Simulation summary

crystal	symmetry	system	theory	remark	result
CuY3SiS7	P63, No. 173	Zr_{Y} center	r²SCAN with HSE06 band edges	further charges may be stable	ZPL position for hole capture by a center of charge 0 1.98 eV; structural relaxation energy after a defect of charge 0 captures a hole 0.32 eV; mean phonon energy Eph for capture of a hole by the 0 charge state 31 meV; S (Huang–Rhys, lower bound) for h⁺ capture at q = 0 10.3; classical barrier height Eb for nonradiative h⁺ capture at q = 0 2.17 eV; Eem (radiative h⁺ capture, initial charge 0) 1.66 eV
LaCuS2 (lanthanum copper sulfide)	P21/c, No. 14	H_{i} center	r²SCAN with HSE06 band edges	further charges may be stable	ZPL position for hole capture by a center of charge 0 1.15 eV; structural relaxation energy after a defect of charge 0 captures a hole 0.81 eV
LaNbO4	I41/a	interstitial O	r²SCAN with HSE06 band edges	-	no-phonon line energy for electron trapping by the defect in charge state 0 3.07 eV; Franck–Condon relaxation energy on electron trapping by the 0 charge state 2.77 eV
CsOH·3H2O	P21/c, No. 14	Li_{i} center	r²SCAN+rVV10 with HSE06 band edges	further charges may be stable	ZPL position for hole capture by a center of charge 0 6.27 eV; structural relaxation energy after a defect of charge 0 captures a hole 2.46 eV; Eem (radiative h⁺ capture, initial charge 0) 3.81 eV; emission bandwidth at 300 K for hole capture by a center of charge 0 1.16 eV